First-principles data

When cleavage of hydrogen from surface-bound SiH₂I, with SiHI and H both staying adsorbed, on tetragonal WSi₂(112) terminated by silicon is calculated with harmonic transition-state theory on optB88-vdW//rev-vdW-DF2 (remark: the same calculation in rev-vdW-DF2 missed its lab check on barriers), the lg(k_fwd/s⁻¹) at 200 °C is 6.9, the lg(k_fwd/s⁻¹) at 300 °C is 7.8, the lg(k_fwd/s⁻¹) at 400 °C is 8.4 and the log10 kb (s⁻¹ per site, unit coverages) at 300 °C is 5.0.

We ran LAK on r2SCAN geometries on an O atom (of a hydroxyl; neighbours Zn at 2.01 Å (which has 4 O), Zn at 2.02 Å (5 O), In at 2.17 Å (6 O); H at 1.002 Å; 1.0 Å from the defect) at an O vacancy holding two H (charge +2; as one H on metal and a hydroxyl; the missing O was bonded to 1 In, 1 Ga and 1 Zn; nearest metals Ga at 1.8 Å, In at 2.4 Å, Zn at 2.5 Å, Zn at 3.0 Å and Ga at 3.6 Å) in am-InGaZnO₄ (remark: such values missed their lab check; a learned potential made the glass) and found that its ¹⁷O quadrupolar coupling constant C_Q is -4.70 MHz and its quadrupolar asymmetry is 0.30.

When an O atom (bonded to 4 Zn; 3.14 Å from the defect) at interstitial H (charge +1; as a hydroxyl; nearest metals Zn at 2.4 Å, Zn at 2.4 Å, In at 2.5 Å, Zn at 2.8 Å and In at 2.9 Å) in non-crystalline In–Ga–Zn oxide with [In]:[Ga]:[Zn] = 5:1:6 is calculated with HSE06 on r2SCAN geometries (remark: such values missed their lab check; a learned potential made the glass; the sign means little, as η is near 1), the ¹⁷O quadrupolar coupling constant C_Q is 2.36 MHz.

We ran ωB97M-V//r2SCAN+rVV10 on Ta(NMe2)5 adsorbed on α-cristobalite SiO2(101) with 2.4 OSiMe3 and 2.4 OH per nm² (coverage 0.61 per nm², intact) (remark: not checked against measurements; one of several forms of this termination) and found that its Ead (negative values indicate attraction to the surface) is -0.82 eV.